Task: estimate the HSE06 on r²SCAN geometries result for an O atom (bonded to 2 Ga and 1 Zn at 1.82 to 2.03 Å) (the lower in coupling of 2 such) in amorphous InGaZnO4 of low density (5.53 g/cm³) (defect-free, quenched sample 8) (remark: such values missed their lab check; a learned potential made the glass).
Answer: nuclear quadrupole coupling constant C_Q of ¹⁷O 5.28 MHz